In the lab, unstrained WO3 (P21/c) shows a smallest direct gap of 3.5 eV (direct optical gap, photoelectrochemical). WC gives tungsten trioxide (WO3) [Pbcm] (+1.5% [100] uniaxial strain) a calculated lowest direct bandgap of 0.799 eV.